Simulation summary

According to PBEsol (partly with r2SCAN force constants) + T-matrix and Boltzmann transport, the point defect Fe_Si in 4H-SiC (polytype 4H, site Si_h, charge state 0, N_def = 1E20 cm^-3) (remark: the same calculation in r2SCAN missed its lab check; from a small supercell, whose images affect the defect strongly) has a mean phonon-defect scattering rate from the force-constant change alone (2 THz) of 0.054 ns⁻¹, a mean phonon-defect scattering rate from the force-constant change alone (3 THz) of 0.28 ns⁻¹, a mean phonon-defect scattering rate from the force-constant change alone (4 THz) of 0.93 ns⁻¹, a mean phonon-defect scattering rate from the force-constant change alone (6 THz) of 5.3 ns⁻¹, a mean phonon-defect scattering rate from the force-constant change alone (8 THz) of 35 ns⁻¹ and a mean phonon-defect scattering rate from the force-constant change alone (12 THz) of 44 ns⁻¹.
According to r2SCAN + T-matrix and Boltzmann transport, the point defect Fe_Ga in beta-Ga₂O₃ (octahedral Ga site, charge +2, 3 unpaired electrons, no free-carrier scattering, 1e20 defects/cm³) (remark: this method missed its lab check on dopants that give free carriers; the defect's scattering is probably a little low; leaves out scattering by the defect's spin or reorientation; the change in the bonds probably reaches beyond the atoms calculated; the longest shear waves are probably too slow) has a mean phonon-defect scattering rate from the force-constant change alone (1 THz) of 0.51 ns⁻¹.